Computed values

formula, case, theory, remark, result
a shorted capacitor of polar (Pca21) HfO2 (001) between Ti-ended TiN(111) electrodes, "8 cation planes thick, rock-salt TiN strained to fit the film, abrupt single-domain model, polarization counted from cubic fluorite, with 1/2 F added for each outermost cation at its top interface, polarized toward the top interface, at the interface that the polarization points toward", r2SCAN+rVV10, not checked against measurements, "number of contacts from film O to electrode Ti, normalized by interface area 15.3 per nm²; length of the shortest contact between oxygen in the film and titanium in the electrode 2.00 angstrom; average contact length d_avg from oxygen in the film to titanium in the electrode 2.16 angstrom; number of contacts from film F to electrode Ti, normalized by interface area 5.1 per nm²; length of the shortest contact between fluorine in the film and titanium in the electrode 2.10 angstrom; average contact length d_avg from fluorine in the film to titanium in the electrode 2.23 angstrom"
short-circuited TiC(111)/HfO2(001)/TiC(111) capacitor with a polar Pca2_1 film and C-terminated electrodes, "8 cation planes thick, rock-salt TiC strained to fit the film, single domain, polarization counted from cubic fluorite, at the interface that the polarization points toward", r2SCAN+rVV10, not checked against measurements; an electrode reconstructed; an interface reacted; the film reconstructed here, "number of contacts from film O to electrode Ti, normalized by interface area 15.3 per nm²; length of the shortest contact between oxygen in the film and titanium in the electrode 2.00 angstrom; average contact length d_avg from oxygen in the film to titanium in the electrode 2.08 angstrom; number of contacts from film Hf to electrode C, normalized by interface area 25.5 per nm²; length of the shortest contact between hafnium in the film and carbon in the electrode 2.21 angstrom; average contact length d_avg from hafnium in the film to carbon in the electrode 2.41 angstrom"